G₀W₀@HSE06 run on Mg₂FeO₄ [Cmmm] finished: spin-conserving Eg^dir (G0W0/HSE06) = 3.44 eV, exchange splitting of the conduction band minimum from G0W0 on top of HSE06 = 0.00 eV, HSE06+G0W0 band gap = 3.38 eV, valence band edge spin splitting (HSE06+G0W0) = 0.00 eV
r2SCAN meta-GGA run on SrLaMnSbO6 [P21] finished: shear modulus of elasticity = 64 GPa, Young's modulus (Y) = 167 GPa
r2SCAN meta-GGA run on CoNiSi [Pnma] (remark: the magnetic order is undecided) finished: maximum on-site magnetic moment = 1.20 Bohr magnetons, magnetization = 0.00 T, modulus of the electron spin polarization P(EF) = 0.00 %, energetic preference for ferromagnetism over the lowest-lying alternative ordering = -2 meV per magnetic atom
r2SCAN+DMFT at 600 K with a fixed double counting, paramagnetic run on YNi₄Ga₆ [P6̄m2] finished: charge gap of the paramagnetic DMFT solution = 0.0 eV, ratio of the DMFT effective mass to the band mass = 1.10
r2SCAN meta-GGA run on Mn₂FeGa₃ [P4/mmm], (110) face finished: electron work function = 4.46 eV
r2SCAN meta-GGA run on TaOs₃ [Pm3̄m] finished: total magnetic moment per atom = 0.00 Bohr magnetons per atom
r2SCANh run on Pb₄Zr₃TiO₁₂ [I4mm] finished: total magnetic moment per atom = 0.00 Bohr magnetons per atom
an optimally tuned hybrid (PBE-based) run on Rb₂SnO₂ [P1̄] finished: tuned short-range exact-exchange admixture = 35.5 %, ⟨r²⟩ − ⟨r⟩² of the Wannier function used for tuning = 5.11 Å²
r2SCAN meta-GGA run on Na3SbO4 [P2/c] finished: calculated bandgap = 3.07 eV
r2SCAN meta-GGA run on KCo2Se3 [P21/m] finished: total magnetic moment per atom = 0.00 Bohr magnetons per atom
r2SCAN meta-GGA run on Zr₃Cr₂Ga₆ [Pmmn], (010) face finished: specific surface energy = 1.61 J/m^2
r2SCAN meta-GGA run on Cs₂VSe₃ [Cmcm] finished: formation energy = -1.27 eV per atom